Computed values

Calculations on a N-on-O substitution in a sheet of OsTlOCl4 (1/4 substitution) with hybrid DFT (HSE06) yield a work function of 6.82 eV.
With HSE06+SOC, we obtain for NdOBr (P4/nmm) a theoretical bandgap of 3.95 eV.